Calculations on a Ga atom (bonded to 5 O; 3.79 Å from the defect) at an O vacancy (charge +2; the missing O was bonded to 2 In and 2 Zn; nearest metals In at 2.0 Å, Zn at 2.2 Å, Zn at 2.3 Å, Ga at 3.4 Å and Ga at 3.8 Å) in low-density a-InGaZnO$_4$ model with ρ = 5.24 g·cm⁻³ with LAK on r2SCAN geometries (remark: such values missed their lab check; a learned potential made the glass; includes a lasting rearrangement of the glass) yield a ⁷¹Ga quadrupolar coupling constant C_Q of -15.3 MHz.